Calculations on a Ga atom (bonded to 5 O; 3.81 Å from the defect) at an O vacancy with one H 3.7 Å away (charge -1; as H on metal; the missing O was bonded to 1 In, 1 Ga and 1 Zn; the metals nearest to the vacant site are In at 2.2 Å, In at 2.6 Å, Ga at 3.3 Å, Zn at 3.6 Å and Ga at 3.8 Å) in amorphous In-Ga-Zn-O (In:Ga:Zn = 2:1:1) with LAK on r2SCAN geometries (remark: such values missed their lab check; a learned potential made the glass; it may ionize in a larger cell; metals trap two of the electrons, and in HSE06 such forms are almost never as stable as charge +1; includes a lasting rearrangement of the glass) yield a ⁷¹Ga quadrupolar coupling constant C_Q of 12.4 MHz.

Calculations on C_Si–Liᵢ in α-quartz silicon dioxide in P3₂21, No. 154 (in its lowest form at each charge) with r²SCAN (remark: not checked against measurements) yield a (+/0) defect level above the top of the valence band of 4.65 eV, a linear pressure coefficient of ε(+1/0) − E_VBM of 169 meV/GPa and a linear pressure coefficient of E_CBM − ε(+1/0) of -76 meV/GPa.

With HSE, we obtain for Ca_Al–Hᵢ in α-aluminum oxide in R3̄c, No. 167 (charge +1, spin 1/2, about C1 symmetry, nucleus: O with 4 Al at 1.87 to 2.24 Å and 1 O at 2.10 Å, with the most spin) a p-orbital spin population in the atom's PAW sphere of 0.467 electrons.

With RPBE-D3//r2SCAN+rVV10, we obtain for iPrOH adsorbed on fluorinated anatase TiO2(101), with 5.2 terminal F and 5.2 bridging F per nm² (coverage 0.86 per nm², intact) (remark: not checked against measurements) an E_ads (negative for stable adsorption) of -0.45 eV.

Calculations on an O atom (neighbours Ga at 1.88 Å (which has 4 O), Zn at 1.95 Å (4 O), Zn at 1.99 Å (4 O)) in amorphous Ga-Zn-O with Ga:Zn = 1:2 (defect-free, quenched sample 2, 1 eV broadening, energy scale calibrated to ZnO's measured peak) with r2SCAN with a full core hole (remark: not checked against measurements; a learned potential made the glass) yield an O K-edge absorption intensity at the top of peak 1 of 4 (as a cross section) of 1.01 Mb, a cross section at the 2nd of 4 maxima in the O K-edge NEXAFS of 0.90 Mb, an O K-edge XANES intensity at the top of peak 3 of 4 (as a cross section) of 0.39 Mb and an oxygen K-edge X-ray absorption cross section at peak 4 of 4 of 0.42 Mb.

Calculations on Rh_Sn in cassiterite (stannic oxide) (charge +1, spin 1, about D2h symmetry, nucleus: Sn with 6 O at 2.06 to 2.07 Å, 4.77 Å from the atom with the most spin, mean of 4 alike) with DD-PBE0 on HSE06 geometries (remark: the isotropic part lacks core polarization) yield an isotropic ¹¹⁹Sn hyperfine coupling constant A_iso of 2.27 MHz and an anisotropic ¹¹⁹Sn hyperfine coupling constant b (A∥ = a + 2b) of -0.24 MHz.

With HSE06 + transition-state theory with r2SCAN prefactors, we obtain for an interstitial N2 molecule in amorphous In-Zn oxide (In:Zn = 1:5) (mean over sites beside voids) (remark: a learned potential made the glass; not checked against measurements; a lower hop is often missed; one hop doesn't show how mobile it is) a log10(Γ/s⁻¹) for N₂ site-to-site hopping via the lowest barrier, q = 0, T = 100 °C of -7.8, a log10(Γ/s⁻¹) for N₂ site-to-site hopping via the lowest barrier, q = 0, T = 250 °C of -1.8 and a log10(Γ/s⁻¹) for N₂ site-to-site hopping via the lowest barrier, q = 0, T = 400 °C of 1.5.

Calculations on Zn_Ti in tetragonal STO (charge -1, spin 1/2, about C1 symmetry, nucleus: Ti with 6 O at 1.86 to 2.04 Å, 1.96 Å from the atom with the most spin) with DD-PBE0 on HSE06 geometries (remark: this charge is never the stable one; some of the distortion may be the host's own) yield a ⁴⁷Ti Fermi contact term a_iso of 3.96 MHz, an A_dip(⁴⁷Ti) (A∥ = A_iso + 2A_dip) of 0.19 MHz, an e²qQ/h of ⁴⁷Ti of 21.9 MHz and a Voronoi spin population of the atom of -0.032 electrons.

With r²SCAN, we obtain for in-plane diffusion of S in the Σ = 7 (321)[1̄11] symmetric tilt grain boundary of Rh (fcc) (remark: this method missed its lab check) a S–V pair migration energy along [1̄11] (Rh sites) of 0.96 eV, a S–V pair migration energy along [14̄5] (Rh sites) of 1.31 eV, a sulfur interstitial or interstitialcy migration barrier in the [1̄11] direction of 1.27 eV and a sulfur interstitial or interstitialcy migration barrier in the [14̄5] direction of 1.73 eV.

Calculations on Znᵢ in alpha-gallium(III) oxide (charge +2, no free-carrier scattering, 1e20 defects/cm³, averaged over directions) with r2SCAN + T-matrix and Boltzmann transport (remark: this method missed its lab check on dopants that give free carriers; the defect's scattering is probably a little low) yield a lattice thermal conductivity κ_L at 300 K with the defect modeled as a massless force-constant perturbation of 13.1 W/(m·K).

With HSE06 on r2SCAN+rVV10 geometries, we obtain for a bilayer of WSiGeN4 (N-Si-N-W-N-Ge-N from the bottom) on WSiGeN4 (N-Ge-N-W-N-Si-N from the bottom) in AbBcBbA CbBaBbC stacking (sites lettered from the bottom, anions in capitals) (remark: not checked against measurements) an E_v(Γ) vs. top-surface vacuum level of -5.820 eV, a wavefunction weight on layer 1 from the bottom at the valence band edge E_v of 50 %, a wavefunction weight on layer 2 from the bottom at the valence band edge E_v of 50 %, an energy of the conduction band bottom at K with the top-side vacuum level set to zero of -3.632 eV, a proportion of the conduction-band-edge state localised in layer 1 from the bottom of 50 % and a proportion of the conduction-band-edge state localised in layer 2 from the bottom of 50 %.

With DD-RSH-CAM, we obtain for Pb on La's site in cubic La2O3 in Ia-3 (on the 8a site with 6 O neighbours at a mean 2.45 Å) (remark: spin-orbit coupling matters here, and is left out; r2SCAN misplaces the host's 4f levels; a charge may not be stable; the host's gap may be too wide; this method missed its lab check) a (−/2−) defect level above the top of the valence band of 5.41 eV, a (−/2−) defect level below the bottom of the conduction band of 0.81 eV, a (2−/3−) defect level above the top of the valence band of 5.48 eV and a (2−/3−) defect level below the bottom of the conduction band of 0.74 eV.

Calculations on (101̄0) cleavage through a layer of interstitial H in gallium(III) nitride (GaN) in P6₃mc, No. 186 (wurtzite structure, 3.02 H per nm² or 1 per 2 primitive cells of the plane, neutral cell, cut between atomic planes 1.84 Å apart, with Ga and N outermost on both sides) with r²SCAN yield a largest local moment μ_max in the unrelaxed, widely separated halves of 0.18 μB.

Calculations on gaseous ReO2Br (name: bromodioxorhenium) with binary-encounter-Bethe (BEB) theory on G0W0 levels//ωB97X-D3(BJ) (remark: not checked against measurements) yield a maximum of the total ionization cross section σ_ion(E) for electron collisions of 11.5 Å² and an electron impact energy at maximum σ_ion of 80 eV.

Calculations on the aqueous cleavage of the Si-Ge bond of SiH2-Ge on an edge of a ten-atom cage cut from silicon and capped with H, as on a (100) face, with Si elsewhere (a cluster model of SiGe) by HF (3 further explicit waters, etchant at 1 mol/L, an alternative to the lowest path found, associative path) with ωB97M-V/SMD//B3LYP-D4 (remark: this method missed its lab check; ωB97M-V's barriers for Ge and SiGe are far above those from measured etch rates) yield a Gibbs free energy of activation ΔG‡ at 25 °C for the greatest climb from the reactants or any previously reached minimum of 98.0 kJ/mol.

With HSE, we obtain for Hf_Al–N_O in rhombohedral perovskite LAO (in its lowest form at each charge) (remark: rough, as the host's stress is far from linear; not checked against measurements) a shift of the defect formation energy on -1.5% hydrostatic volume change, q = +2, Fermi level pinned at the valence band maximum of 364 meV, a shift of the defect formation energy on +1.5% hydrostatic volume change, q = +2, Fermi level pinned at the valence band maximum of -357 meV, a ΔE_form (+2% biaxial strain, (001) plane, q = +2, E_F at VBM) of -712 meV, a change in defect formation energy at -1% strain under uniaxial stress along [100] for charge state +2, most favorable orientation, Fermi level at the VBM of 226 meV and a change in defect formation energy at +1% strain under uniaxial stress along [100] for charge state +2, most favorable orientation, Fermi level at the VBM of -74 meV.

Calculations on Al_Hf–Sc_Hf in hafnia (HfO₂) in Pca2₁, No. 29 (charge -1, spin 1/2, about C1 symmetry, nucleus: Sc with 7 O at 2.04 to 2.57 Å, part of the defect, 2.57 Å from the atom with the most spin) with r2SCAN on HSE06 geometries (remark: not checked against measurements; this charge is never the stable one; the electron may be partly the host's own) yield a nuclear quadrupole coupling constant of ⁴⁵Sc of -19.5 MHz.

With HISS, we obtain for fluorine incorporated in place of oxygen in an amorphous oxide of In, Ga and Zn in the atomic ratio 1:3:2 (at an O site originally bonded to Ga at 1.85 Å, In at 2.06 Å, In at 2.12 Å, Zn at 2.47 Å, Fermi level at the conduction band minimum, against ½F2 and ½O2) (remark: a learned potential made the glass; not checked against measurements; one site in one model; it settled at another place or with other bonds) a defect formation energy E^f[X^q] for q = +1 of -0.71 eV.

Calculations on Nb_Cd in zinc-blende cadmium telluride in F4̄3m, No. 216 with HSE (remark: a charge may not be stable) yield a highest stable charge state of 2 e.

With HSE06 ΔSCF on r2SCAN geometries, we obtain for Zn_Ga–Hᵢ in cubic gallium(III) phosphide (charge 0, atom: Zn with 1 H at 1.89 Å and 3 P at 2.29 Å, part of the defect) (remark: such values missed their lab check, which had only other elements; one k-point can split like atoms by about 0.3 eV) a Zn 2p core-level binding energy shift relative to substitutional Zn on the Ga site in charge state -1 of 0.97 eV.

Calculations on the gas-phase dissociative electron attachment e⁻ + PtMe3(NH2) → PtMe2(NH2) + CH3⁻ with ωB97M-V//ωB97X-D3(BJ) (remark: not checked against measurements) yield a 0 K thermochemical threshold energy of 1.93 eV.

Calculations on interstitial Co in Pb2ZrTiO6 in R3m (in the growth that favours it most, with chemical potentials relative to the elements of 0 eV for Co) with r2SCAN with HSE06 band edges (remark: a lower state may be missing; not checked against measurements) yield a formation energy E_f of the defect with charge +5 for a Fermi level at the top of the valence band of -5.39 eV, a formation energy E_f of the defect with charge +4 for a Fermi level at the top of the valence band of -4.80 eV, a formation energy E_f of the defect with charge +3 for a Fermi level at the top of the valence band of -4.26 eV, a formation energy E_f of the defect with charge +2 for a Fermi level at the top of the valence band of -2.87 eV, a formation energy E_f of the defect with charge +1 for a Fermi level at the top of the valence band of -0.49 eV and a formation energy E_f of the defect with charge 0 for a Fermi level at the top of the valence band of 2.58 eV.

Calculations on a C vacancy with added H near the interface of SiO₂ on the polar faces of 4H-SiC (3.8 Å into the 4H-SiC from interface 1, the Si face, (0001), of 4H-SiC against SiO2) with TASK (remark: one site in one model; a metastable level in HSE06; the same calculation in HSE06 missed its lab check) yield a +3/+2 CTL referenced to the 4H-SiC VBM of 0.41 eV and a +2/+1 CTL referenced to the 4H-SiC VBM of 0.19 eV.

Calculations on polar Pca2₁ HfO₂ with cation-site fractions of 3.12% Ca and 3.12% Mo (stress-free, one quasi-random Hf30CaMoO64 cell, single domain, axis 1 the long one and 3 along the polarization as counted from fluorite) with r²SCAN (remark: not checked against measurements) yield a stiffness coefficient C11 of 331 GPa, a stiffness coefficient C22 of 393 GPa, a stiffness coefficient C33 of 388 GPa, a stiffness coefficient C23 of 125 GPa, a stiffness coefficient C13 of 93 GPa and a stiffness coefficient C12 of 124 GPa.

Calculations on BaF2 in Fm-3m (fluorite-type structure, in tension along [110], other stresses relaxed) with r²SCAN yield a transverse strain along [001] at 15% tensile strain of -3.3 %.

Calculations on a surface P atom (bonded to 3 In, and to Si of the adsorbate; 0.4 Å below the adsorbate-free surface's top heavy atom) beside reacted SiHCl3 (split into Cl2HSi (on P) and Cl (on In)) on clean InP(110) (coverage 0.68 per nm²) with r2SCAN ΔSCF on r2SCAN+rVV10 geometries (remark: its lab check passed, but had no case like this; other products may be lower) yield a BE(P 2p3/2) relative to E_vac of the surface prior to adsorption (single-line experimental calibration) of 134.03 eV, a ΔE_B(P 2p3/2) relative to the substrate line of 0.71 eV, a P 2p3/2 BE shift from the substrate line (initial-state part only) of 0.34 eV and a final-state relaxation term in BE(P 2p3/2) − BE(substrate P 2p3/2) of 0.37 eV.

Calculations on zirconium-doped cubic SrTiO₃ (space group Pm-3m), 6.25% Ti-site substitution, 1.0×10²¹ cm⁻³ (periodic array of neutral dopants, at the undoped r2SCAN lattice, no spin-orbit coupling) with HSE06 on r2SCAN geometries (remark: not checked against measurements; forms that distort the whole host were lower) yield a conduction band edge shift ΔE_c on doping (lowest split level) of 0.045 eV, an unfolding weight of the lowest-energy CBM sublevel of 90 %, a doping-induced shift of the second-lowest level of the split conduction band edge of 0.290 eV and a fraction of conduction-band-edge spectral weight in the second lowest of the split levels of 9 %.

Calculations on Ge_Si–Vac_C in 4H-silicon carbide (on the hexagonal site of Si and the quasi-cubic site of C, net spin 1 μB at charge +1 and 0 μB at charge 0) with r²SCAN (remark: such barriers missed their lab check, and real ones can be far lower) yield a ΔE_b for e⁻ capture (Marcus), initial charge state +1 of 0.14 eV and a Marcus barrier for valence-band hole capture by the 0 charge state of 0.25 eV.

Calculations on the open step edge parallel to [112̄] between (111) terraces of cobalt (Co) in Fm3̄m, No. 225 (unreconstructed, one layer high, from the vicinal (132) surface with terraces 4.9 Å wide) with r2SCAN+rVV10 on rescaled PBEsol geometries (remark: this method missed its lab check) yield an E_step per period along the step of 815 meV and a formation energy per unit length of step edge of 190.0 meV/Å.

Calculations on a polar Pca2_1 Hf₀.₅Zr₀.₅O₂(001) slab between the (110) faces of two tungsten electrodes shorted together (8 cation planes thick, ordered alloy, bcc W strained to fit the film, abrupt single-domain model, polarization counted from cubic fluorite, with Hf in place of all the outermost cations at its top interface) with r2SCAN+rVV10 (remark: not checked against measurements; such voltages were far off in lab checks, mostly with the wrong sign) yield an internal bias voltage at zero displacement field (top minus bottom electron barrier height) of -0.05 V.

With r2SCAN ΔSCF, we obtain for Ge_Y–Ge_Y in cubic yttria (charge +2, on the Y site with 6 O at 2.25 to 2.33 Å, atom: O with 1 Ge at 1.82 Å and 3 Y at 2.44 to 2.58 Å, 1.8 Å from the defect) (remark: such values missed their lab check) an O 1s XPS chemical shift relative to the defect-free host of 1.49 eV, an initial-state contribution to the O 1s core-level shift relative to the perfect crystal of 1.49 eV and a final-state contribution to the O 1s core-level shift relative to the perfect crystal of 0.00 eV.

Calculations on a surface Mo atom (bonded to 10 Mo, and to 2 C and Ru of the adsorbate; 0.1 Å above the adsorbate-free surface's top heavy atom) beside intact adsorbed Ru(EtCp)2 on clean (110) surface of molybdenum (coverage 0.89 per nm²) with PBEsol ΔSCF on r2SCAN+rVV10 geometries (remark: its lab check passed, but had no case like this; partly dissociated, with a bond stretched by over 18%) yield a binding energy of the Mo 3d5/2 photoemission line (zero at the Fermi level, calibrated using one measured line) of 228.11 eV and a ΔE_B(Mo 3d5/2) relative to the substrate line of 0.21 eV.